Compound & Symmetry & Functional & Shortest Np–O bond length [Å] & Shortest Sr–O bond length [Å] \\
\hline
Sr3NpO6 & R-3 & r2SCAN+U & 2.08 & 2.46 \\